Computed values

When GaFeSr2O5 in Cmc21 is calculated with r2SCAN+U, the principal EFG component V_zz at the Fe site is 4.88 ×10²¹ V/m², the iron electric field gradient (EFG) asymmetry parameter is 0.22, the principal EFG component V_zz at the Ga site is 6.17 ×10²¹ V/m², the gallium electric field gradient (EFG) asymmetry parameter is 0.41, the unsigned quadrupole coupling constant (QCC) of Ga is 25.5 MHz and the highest NQR transition frequency for Ga is 13.1 MHz. We ran r2SCAN+U on PuGdBa2O6 in Fm-3m and found that its principal EFG component V_zz at the Ba site is 0.006 ×10²¹ V/m², its barium electric field gradient (EFG) asymmetry parameter is 0.00, its unsigned quadrupole coupling constant (QCC) of Ba is 0.036 MHz, its highest NQR transition frequency for Ba is 0.018 MHz, its principal EFG component V_zz at the Gd site is 0.00 ×10²¹ V/m² and its principal EFG component V_zz at the O site is 0.39 ×10²¹ V/m².